Relaxed structures from a DFT study of cleavage through a sheet of Cr on Rh sites in the (111) plane of Rh (Fm-3m); 4.0 Cr per nm² or 1 per 4 primitive cells of the plane, neutral cell, cut between atomic planes 2.19 Å apart

They can include metastable forms, forms that only their symmetry keeps from distorting, and reference structures, such as a clean host or a free molecule. Many lattices were held, and may come from another functional. Learned potentials proposed many of the starting structures, and made any amorphous part.

A slab (1 Cr and 27 Rh atoms, net moment 1.9 μB), relaxed in r2SCAN with the first 4 atoms held:
28
Lattice="5.3743 0 0 2.6871 4.6543 0 0 0 25.7" pbc="T T F"
Rh 1.344 0.776 12.832
Rh 4.031 0.776 12.832
Rh 2.687 3.103 12.832
Rh 5.374 3.103 12.832
Rh 1.34 0.778 6.29
Rh 4.027 0.777 6.295
Rh 2.683 3.105 6.295
Rh 5.371 3.105 6.295
Rh 2.685 1.553 8.441
Rh 5.371 1.553 8.441
Rh 4.028 3.88 8.441
Rh 6.715 3.88 8.445
Rh 2.685 0.001 10.619
Rh 5.374 0.001 10.619
Rh 4.029 2.328 10.623
Rh 6.716 2.327 10.619
Rh 2.689 1.551 15.042
Rh 5.376 1.551 15.043
Rh 4.032 3.878 15.042
Rh 6.719 3.878 15.014
Rh 0.007 0.001 17.23
Rh 2.686 0.001 17.23
Rh 1.346 2.321 17.23
Rh 4.033 2.326 17.239
Cr 1.35 0.772 19.423
Rh 4.033 0.783 19.381
Rh 2.697 3.097 19.381
Rh 5.37 3.097 19.381

A periodic cell of the crystal with a sheet of the guest (CrRh27, net moment 1.7 μB), relaxed in r2SCAN:
{"group": "R-3m", "cell": {"a": 5.374, "c": 46.143}, "sites": [["Cr", "3a", 0, 0, 0], ["Rh", "6c", 0, 0, 0.1429], ["Rh", "6c", 0, 0, 0.286], ["Rh", "6c", 0, 0, 0.429], ["Rh", "9e", 0, 0.5, 0], ["Rh", "18h", 0, 0.5, 0.5716], ["Rh", "18h", 0.0003, 0.5001, 0.8571], ["Rh", "18h", 0.0007, 0.5004, 0.7139]]}
